Calculations on a pair made of vanadium at the Si position and Si on the C site in 4H-CSi (4H polytype, charge -1, spin 1, on the quasi-cubic site of C and the quasi-cubic site of Si, about C3v symmetry, nucleus: V with 4 C at 2.00 to 2.42 Å and 4 Si at 2.28 to 2.65 Å, part of the defect and with the most spin) with HSE yield a Voronoi spin population of the atom of 1.720 electrons, a site-projected net spin of s character (PAW sphere) of 0.015 electrons, a PAW-sphere p spin population of the atom of 0.010 electrons and a d-orbital spin population in the atom's PAW sphere of 1.641 electrons.

With r2SCAN on HSE06 geometries, we obtain for the Ta-Sr pair (Ta_Hf–Sr_Hf) in polar orthorhombic HfO2 (Pca21) (charge -2, spin 1/2, about C1 symmetry, nucleus: Hf with 7 O at 2.03 to 2.25 Å, 3.37 Å from the atom with the most spin) (remark: the electron may be partly the host's own) a Voronoi spin population of the atom of 0.010 electrons.

With DD-PBE0 on HSE06 geometries, we obtain for Sn at the Y position in C-type O3Y2 (charge 0, spin 1/2, on the Y site with 6 O at a mean 2.28 Å, about S6 symmetry, nucleus: Sn with 6 O at 2.27 to 2.28 Å, part of the defect and with the most spin) (remark: this charge is never the stable one) a Voronoi spin population of the atom of 0.348 electrons.

Calculations on the Y-Si pair (Y_La–Si_La) in A-type La2O3 (charge 0, spin 1/2, about Cs symmetry, nucleus: La with 7 O at 2.39 to 2.88 Å, 3.69 Å from the atom with the most spin, mean of 2 alike) with r2SCAN on HSE06 geometries (remark: this charge is never the stable one) yield a Voronoi spin population of the atom of 0.118 electrons.

Calculations on Ru at the Zr position in monoclinic O2Zr (charge +1, spin 3/2, about C1 symmetry, nucleus: Zr with 7 O at 2.04 to 2.25 Å, 3.2 Å from the atom with the most spin) with DD-PBE0 on HSE06 geometries yield a Voronoi spin population of the atom of 0.002 electrons.

Calculations on N on C's site next to Sn on C's site in C (Fd-3m) (charge 0, spin 1/2, about Cs symmetry, nucleus: Sn with 1 N at 1.85 Å and 3 C at 1.88 to 1.92 Å, part of the defect, 2.61 Å from the atom with the most spin) with DD-PBE0 on HSE06 geometries yield a Voronoi spin population of the atom of 0.006 electrons.

With DD-PBE0 on HSE06 geometries, we obtain for the W-F pair (W_Hf–F_O) in ordered Hf0.5Zr0.5O2 (Pc) (polar orthorhombic phase, Hf and Zr in alternate (001) planes, charge +1, spin 1, on the O site with 2 Hf and 1 Zr at a mean 2.11 Å, about C1 symmetry, nucleus: Hf with 7 O at 2.03 to 2.24 Å, 3.42 Å from the atom with the most spin) a Voronoi spin population of the atom of 0.004 electrons.

With HSE, we obtain for the Ni-Sn pair (Ni_i–Sn_Si) in Si (charge +1, spin 1/2, about Cs symmetry, nucleus: Sn with 4 Si at 2.51 to 2.66 Å and 1 Ni at 2.52 Å, part of the defect, 2.52 Å from the atom with the most spin) (remark: sensitive to the k-mesh) a Voronoi spin population of the atom of 0.106 electrons, a site-projected net spin of s character (PAW sphere) of 0.003 electrons, a PAW-sphere p spin population of the atom of 0.071 electrons, a d-orbital spin population in the atom's PAW sphere of -0.002 electrons and a f-orbital spin population in the atom's PAW sphere of -0.001 electrons.

Calculations on the Si-C pair (Si_Al–C_Al) in α-Al2O3 (charge +1, spin 1/2, about C3 symmetry, nucleus: Si with 6 O at 1.77 to 1.87 Å, part of the defect, 3.58 Å from the atom with the most spin) with r2SCAN on HSE06 geometries yield a Voronoi spin population of the atom of 0.000 electrons.

With DD-PBE0 on HSE06 geometries, we obtain for the Al-Al pair (Al_Si–Al_Si) in β-N4Si3 (charge -1, spin 1/2, about Cs symmetry, nucleus: Si with 4 N at 1.69 to 1.75 Å, 4.32 Å from the atom with the most spin, mean of 2 alike) a Voronoi spin population of the atom of 0.000 electrons.

With r2SCAN on HSE06 geometries, we obtain for the Si-P pair (Si_In–P_In) in InP (charge +2, spin 1/2, about Cs symmetry, nucleus: Si with 4 P at 2.28 to 2.30 Å, part of the defect, 2.28 Å from the atom with the most spin) a Voronoi spin population of the atom of 0.043 electrons.

With HSE, we obtain for Os at the Ti position in rutile (O2Ti) (charge -1, spin 1/2, about C2h symmetry, nucleus: Ti with 6 O at 1.87 to 2.05 Å, 2.84 Å from the atom with the most spin, mean of 2 alike) a Voronoi spin population of the atom of -0.008 electrons and a d-orbital spin population in the atom's PAW sphere of -0.008 electrons.